DFT results

PBEsol gives Ga substituting for Si (next to 3 Si and 6 Y) in Y3Si4 in Cmcm (6.25% Ga substitution) a unit-cell edge length a of 3.945 angstrom, a lattice parameter b of 10.44 angstrom, a c of 13.52 angstrom, an average distance from the dopant site to its 9 nearest neighbors of 2.834 angstrom and a lattice volume change on a per-atom basis of 0.305 %.